At the r2SCAN on HSE06 geometries level, a nearest-neighbor S_N–Ca_Ga pair in gallium(III) nitride (charge +1, spin 1/2, about Cs symmetry, nucleus: Ga with 4 N at 1.93 to 1.95 Å, 3.34 Å from the atom with the most spin) shows a ⁶⁹Ga quadrupole coupling constant of -3.65 MHz and a site spin magnetisation (Voronoi-cell integration) of -0.002 electrons. According to PBEsol on HSE06 geometries, a nearest-neighbor In_Ga–Be_Ga pair in beta-gallium(III) oxide (charge +1, spin 1, on the Ga site with 4 O at a mean 1.84 Å and the Ga site with 6 O at a mean 2.00 Å, about C1 symmetry, nucleus: Ga with 6 O at 1.91 to 2.16 Å, 2.16 Å from the atom with the most spin) has a ⁶⁹Ga quadrupole coupling constant of 17.7 MHz and a site spin magnetisation (Voronoi-cell integration) of -0.006 electrons.